Calculated properties

AsCd2Fr4Sb3Zn2 [Imm2] | LC-ωPBE | formation energy referenced to the P-6m2 phases of Fr2ZnCdAs2 and Fr2ZnCdSb2: 30.04 meV atom⁻¹
AsCdFr2SbZn [Cm] | GGA-PBEsol | formation energy referenced to the P-6m2 phases of Fr2ZnCdAs2 and Fr2ZnCdSb2: 5.999 meV atom⁻¹